Computed values

BF2(OH)2⁻ (aq), tetrahedral geometry, singlet state | B3LYP-D4/C-PCM with no outer waters | bond length from B to F: 1.442 Å | bond length from B to hydroxide: 1.452 Å
a Si dangling bond (backed by three O) near the interface of SiO2 on Si0.75Ge0.25(001) strained to Si, 3.6 Å into the amorphous SiO2 from interface 2, total charge 0, reaction: Si• + HCl → Si-Cl + H | RPBE (remark: one path at one site in one model; the released atom ends up bonded, not free; an end point may not be fully relaxed; not checked against measurements) | energy of the final state relative to the neutral dangling bond alone and HCl in the gas: -0.95 eV | reaction energy from separated reactants to separated products: -0.04 eV
Si (Fd-3m), Te on Si's site at the intrinsic stacking fault on (111), charge 0 | PBEsol on rescaled r2SCAN geometries (VASP) (remark: not checked against measurements) | segregation energy (on the site nearest the fault plane, negative if bound): -0.144 eV
amorphous SiO2 surface bearing 4.1 OH groups per nm², reaction O-H* + SiMe3(NMe2) → O-SiMe2(NMe2)* + CH4 (first ligand exchange), surface supercell of 1.45 nm² | HSE06-D3(BJ)//r2SCAN+rVV10 (remark: not checked against measurements; one patch of a glass that a learned potential made) | adsorption energy before reaction (negative if bound): -1.11 eV | reaction energy (from the separated reactants to the separated products): -1.89 eV | reaction energy (from the separated reactants to the separated products, at the best site found): -2.16 eV | reaction energy (from the separated reactants to the adsorbed products, before desorption): -2.11 eV | desorption energy of the gaseous product: 0.22 eV
silicon carbide (SiC) (P63mc), Ge on C's site at the stacking fault (4,1) on (0001), 4H crystal, Zhdanov numbers ordered toward the Si face, Q = 0, vs. the same defect on a hexagonal bulk site | r2SCAN (VASP) (remark: not checked against measurements) | site energy (0.3 Å from the fault's middle towards the anion face, in cubic stacking): 0.019 eV | site energy (2.2 Å from the fault's middle towards the cation face, in cubic stacking): -0.003 eV | site energy (2.8 Å from the fault's middle towards the anion face, in cubic stacking): 0.005 eV | site energy (4.7 Å from the fault's middle towards the cation face, in hexagonal stacking): -0.017 eV | site energy (9.8 Å from the fault's middle towards the cation face, in cubic stacking): 0.000 eV
first transition state in the aqueous cleavage of the Si-O bond of Si(OH)3-OAl(OH)2(H2O) (a cluster model of a silicate of Al) by F⁻, 3 further explicit waters, etchant at 1 mol/L, associative path; at this point: Si-F forms | B3LYP-D4/C-PCM | Si-O distance (bond to the leaving group): 1.700 Å | magnitude of the imaginary frequency: 177 cm-1 | Si-F distance (forming bond): 2.202 Å | angle between the forming bond and the bond to the leaving group: 82 degrees
In-Ga-Zn oxide (amorphous, 1:3:2 metal atomic ratio), Ga atom (bonded to 4 O; 3.86 Å from the defect) at an O vacancy holding one H (charge +1; as H on metal; the missing O was bonded to 2 Ga and 1 Zn; nearest metals Ga at 1.7 Å, Zn at 1.9 Å, Ga at 2.1 Å, Ga at 2.9 Å and In at 3.5 Å) | r2SCAN (remark: such values missed their lab check; a learned potential made the glass) | quadrupole coupling C_Q of ⁷¹Ga: 10.9 MHz | field-gradient asymmetry η: 0.47
gas-phase reaction Fe(iPr-amd)3 + H2O → Fe(OH)(iPr-amd)2 + HiPr-amd, iPr-amd: N,N'-diisopropylacetamidinato | transition-state theory on r2SCAN-D4//PBE0-D3(BJ) (remark: not checked against measurements; a ground state's spin is unsure; the barrier from the reactants' complex may be much higher) | log10 of the rate per molecule in s⁻¹ under 100 Pa of the co-reactant (200 °C): -0.2 | log10 of the rate per molecule in s⁻¹ under 100 Pa of the co-reactant (300 °C): 0.0 | log10 of the rate per molecule in s⁻¹ under 100 Pa of the co-reactant (400 °C): 0.2
Σ65 (810)[001] symmetric tilt grain boundary in fcc Rh | RPBE (remark: the same calculation in r2SCAN missed its lab check) | grain boundary energy: 1.356 J/m²
aqueous Si-N bond rupture in the Si(OSiH3)(NH2)2-NHSiH3 cluster model of Si oxynitride with F⁻ as the etching species, extra explicit waters: 3, etchant: 1 M, mechanism: associative | ωB97M-V/SMD//B3LYP-D4 (remark: this method missed its lab check; the change with temperature is unreliable; ωB97M-V's Si-N barriers are far below those from measured etch rates) | Gibbs energy barrier at 80 °C (largest rise from the reactants or any minimum reached first): 87.5 kJ/mol | log10 of the Eyring rate per bond in s⁻¹ (80 °C, 1 mol/L of etchant): -0.1
Ru(C2H5)F4* + H* → RuF4* + C2H6* step on the (0001) surface of Ru | harmonic transition-state theory on RPBE//rev-vdW-DF2 (remark: only an estimate, as no saddle converged) | log10 of the forward rate constant in s⁻¹ (200 °C, per site at unit coverages): 3.9 | log10 of the forward rate constant in s⁻¹ (300 °C, per site at unit coverages): 5.6 | log10 of the forward rate constant in s⁻¹ (400 °C, per site at unit coverages): 6.7 | log10 of the backward rate constant in s⁻¹ (300 °C, per site at unit coverages): 3.7
hydrogenated amorphous silicon carbonitride (SiCN:H) with 39% H (modelled as Si36N22C28H54), reaction Si-N + HCl → Si-Cl + H-N of one molecule with one Si-N bond, at one 1.77 Å bond picked as typical, with the attacked Si bonded to 3 N and 1 C, and the leaving N to 3 Si at angles of 118° and 122° to the bond | r2SCAN+rVV10 (remark: the glass is a bond-switching model; the molecule is no longer intact at the start) | computed gap of the cell at Γ (with the molecule beside it, before it reacts): 4.05 eV
the hcp Ru(0001) / Pnma Rh2Si(010) junction, listed from the bottom up, matched at 12:2 surface cells, strained by up to 2.4%, each crystal's close-packed rows turned from the last one's by 3° | PBEsol + Landauer transport (remark: the same calculation in r2SCAN missed its lab check on sharp joins of pure metals; an idealized interface) | specific resistance: 1.98 fΩ m² | mean electron reflection probability (incident from the lower Ru): 81.6 % | mean electron reflection probability (incident from the upper Rh2Si): 38.2 % | Landauer conductance per area: 0.3030 ×10¹⁵ S/m²
clean (10-10) facet of wurtzite-structure ZnO, ligand transfer O* + NbF5 → O-NbF4* + F*, which hands F to a top Zn atom (originally bonded to 3 O), cell area 1.34 nm² | r2SCAN+rVV10 | length of the new F-Zn bond in the product: 1.91 Å | length of the new Nb-O bond in the product: 1.91 Å
amorphous Si3N4 with one added Li atom, total charge +1, sample mean over the set of cells | r2SCAN (remark: not checked against measurements; a learned potential made the glass; the guest binds to a flaw of the glass in some cells) | barrier to migrate 10 Å from its lowest site: 2.19 eV
bare W(110), reaction SiH(NMe2)3 → Si(NMe2)3* + H* (SiH(NMe2)3 = tris(dimethylamino)silane) at a full inhibitor layer of aniline (bound by aniline → C6H6N* + ½ H2; 2.0 per nm²), 1.48 nm² cell | optB88-vdW//r2SCAN+rVV10 (remark: not checked against measurements) | transition-state energy (relative to the separated reactants): -0.32 eV | reaction energy (from the separated reactants to the adsorbed products): -0.73 eV
Cl-covered Si(001)-2×1, reaction H2(g) + Cl* → H* + HCl(g) (exchange with a surface group; the two bonds swap partners) at a surface Ge atom next to Si, 2.36 nm² cell | r2SCAN+rVV10 (remark: not checked against measurements) | adsorption energy before reaction (negative if bound): -0.03 eV
gaseous MoCl4(PMe3), name: tetrachloro(trimethylphosphine)molybdenum | B2GP-PLYP-D3(BJ)//ωB97X-D3(BJ) (remark: the singlet is spin-contaminated, so the true gap is probably about twice this) | electronic energy of the singlet relative to the triplet: 0.35 eV
clean (100)-oriented TiN surface, Cl atom (bonded to Ti of the surface) of the adsorbed product of the step SiMe3Cl → SiMe3* + Cl*, adsorbed at an areal density of 0.86/nm² | PBEsol ΔSCF on r2SCAN+rVV10 geometries (remark: its lab check passed, but had no case like this; the product may have lower forms) | core-level Cl 2p3/2 binding energy (from the Fermi level, calibrated to one measured line): 198.18 eV
amorphous In-Ga-Zn oxide (In:Ga:Zn = 2:1:1), In atom (neighbours O at 2.11, 2.12, 2.14 and 2.16 Å; nearest metal Zn at 2.84 Å; 1.92 Å from the defect) with the most spin in its sphere at an O vacancy (charge +1; the missing O was bonded to 3 In and 1 Zn; nearest metals In at 1.9 Å, Zn at 2.2 Å, In at 2.3 Å, In at 2.4 Å and Ga at 3.3 Å) | HSE06 on r2SCAN geometries (remark: a learned potential made the glass; this form is never the stable one in HSE06) | net s spin on the atom (in its PAW sphere): 0.106 electrons | net p spin on the atom (in its PAW sphere): 0.071 electrons | net d spin on the atom (in its PAW sphere): 0.010 electrons
lone Hf atom on free-standing graphene with a 4-vacancy cluster comprising one C site and its three adjacent sites | rev-vdW-DF2 on r2SCAN+rVV10 geometries (remark: the same calculation in r2SCAN+rVV10 missed its lab check) | binding energy (at its deepest site, against the free atom, positive if bound): 6.56 eV | energy relative to the free atom (at the transition state for passing through): -6.38 eV | energy relative to an adatom on the pristine sheet (at its deepest site): -4.94 eV | energy relative to an adatom on the pristine sheet (at the transition state for passing through): -4.76 eV
Ni adsorbed on free-standing monolayer 1T-SnSe2 | HSE06 (remark: a hybrid suits the metal reservoir poorly; not checked against measurements) | formation energy when neutral (from fcc Ni): 0.07 eV
hydrogenated amorphous silicon carbide (SiC:H) with 42% H (modelled as Si40C44H60), one NO molecule, at one cell's bottleneck, centred 1.54 Å from the nearest atom of the undisturbed glass, closest contact O to H 1.98 Å, at the transition state | r2SCAN+rVV10 (remark: the glass is a bond-switching model; the search can miss sites where the gas takes an electron or reacts; for the intact gas, which may also react with the glass) | Bader charge of the molecule: -0.20 e | share of the free molecule's spin that stays on it: 0.91 | bond length in the molecule: 1.173 Å | largest displacement of an atom of the glass: 0.62 Å | strain energy of the glass: 0.65 eV
Sc substituting for Al at the asymmetric 35.4° grain boundary (1 -4 1)/(-11 -4 5) (Σ27) in L12 Al3Sc, most stable configuration found, antisite areal density 0.94 nm⁻² | r2SCAN + Landauer transport (remark: this method missed its lab check on pure metals' clean boundaries; includes any change in the boundary's own structure) | specific resistance added to the clean boundary's: 0.027 fΩ m²
wurtzite-type GaN with erbium substituted on 25% of the cation sites, no applied stress, one quasirandom Ga36Er12N48 supercell, single-domain homogeneous reversal by way of the h-BN-type structure | r2SCAN+rVV10 (remark: this method missed its lab check; real films switch at far lower fields) | intrinsic coercive field from the path's steepest slope (forward): 28.2 MV/cm | intrinsic coercive field from the path's steepest slope (backward): 26.6 MV/cm
a shorted capacitor of wurtzite Al0.67Sc0.33N (0001) between SrO-ended SrIrO3(001) electrodes, 8 cation planes thick, ordered alloy with zigzag chains of the rarer cation, cubic perovskite SrIrO3 strained to fit the film, single domain, polarity named as it started, planes counted from the interface that the polarization points away from | r2SCAN+rVV10 (remark: not checked against measurements; the electrode is strained by up to 5.1%; the film didn't stay uniform, so its phase and any polarization are only the starting ones; an electrode reconstructed; an interface reacted) | out-of-plane polar cation-anion offset in cation plane 1: 0.18 Å | out-of-plane polar cation-anion offset in cation plane 2: 0.39 Å | out-of-plane polar cation-anion offset in cation plane 3: 0.40 Å | out-of-plane polar cation-anion offset in cation plane 4: 0.39 Å | out-of-plane polar cation-anion offset in cation plane 5: 0.38 Å | out-of-plane polar cation-anion offset in cation plane 6: 0.39 Å
4-atom Ir cluster on the bare TaC(100) surface, minimum-energy piled-up or vertical arrangement | r2SCAN+rVV10 | shortest Ir-Ir distance within the cluster: 2.47 Å | shortest distance to a surface C atom: 1.91 Å | net Bader charge on the cluster: -1.61 e | net Hirshfeld spin moment on the cluster: 0.0 μB | adhesion energy against the free cluster frozen in this shape (positive if bound): 14.13 eV
In-Ga-Zn oxide (amorphous, 1:1:4 metal atomic ratio), O atom (bonded to 2 In, 1 Ga and 1 Zn at 1.91 to 2.20 Å), defect-free, melt-quenched sample 3 | r2SCAN (remark: such values missed their lab check; a learned potential made the glass) | quadrupole coupling C_Q of ¹⁷O: 1.67 MHz | field-gradient asymmetry η: 0.39
AlCl3 adsorbed on bare NiO(100), coverage 0.73 per nm², intact | r2SCAN+rVV10 (remark: no Hubbard U) | net Bader charge on the adsorbate: 0.12 e | vacuum level shift on adsorption: 0.59 eV | magnitude of the adsorbate's Hirshfeld spin moment: 0.03 μB
the gas-phase dissociative ionization e⁻ + AsH2(SMe) → AsH(SMe)⁺ + H + 2 e⁻ | PBE0-D3(BJ)//ωB97X-D3(BJ) (remark: not checked against measurements) | thermochemical threshold energy at 0 K: 10.37 eV
In-Ga-Zn oxide (amorphous, 2:2:1 metal atomic ratio), O atom (bonded to 2 In and 1 Ga; 1.66 Å from the defect) at interstitial H (charge -1; as a hydroxyl; nearest metals Ga at 2.4 Å, In at 2.6 Å, In at 2.6 Å, In at 2.6 Å and In at 2.9 Å) | LAK on r2SCAN geometries (remark: such values missed their lab check; a learned potential made the glass; it may ionize in a larger cell; metals trap two of the electrons, and in HSE06 such forms are almost never as stable as charge +1) | quadrupole coupling C_Q of ¹⁷O: 3.86 MHz
amorphous InGaZnO4 (cooled at 270 K/ps), In atom (bonded to 6 O; to 4 O without the defect; 3.00 Å from the defect) at interstitial H (charge +1; as a hydroxyl; nearest metals Zn at 2.4 Å, Zn at 2.6 Å, In at 2.7 Å, Ga at 3.0 Å and In at 3.0 Å) | r2SCAN (remark: such values missed their lab check, which had only other elements; a learned potential made the glass; includes a lasting rearrangement of the glass) | quadrupole coupling C_Q of ¹¹⁵In: -236 MHz | field-gradient asymmetry η: 0.21